Calculations on the initial uptake of MoCl5 after the inhibitor acetylacetone (enol) (100 Pa; a layer with a one-molecule gap in each cell wherever it stays) on bare Mo(110) surface versus an amorphous Si3N4 surface with 4.3 NH2 per nm² and 4.3 NH per nm² (precursor pressure of 10 Pa) with transition-state theory on optB88-vdW//r2SCAN+rVV10 (no better than guessing on published processes) (remark: r2SCAN+rVV10 missed its lab check on sticking probabilities; first steps on ideal surfaces, not a film's selectivity; one patch of a glass that a learned potential made; the limits are for a further step that takes 1 s or no time; the slab has a lower form; this approach missed its lab check on selectivity; uptake on Mo(110) may be too high; uptake on Si3N4 may be too high) yield a lower limit of log10 of the uptake rate on Mo(110) over that on Si3N4 (250 °C) of 0.0 and a upper limit of log10 of the uptake rate on Mo(110) over that on Si3N4 (250 °C) of 7.7.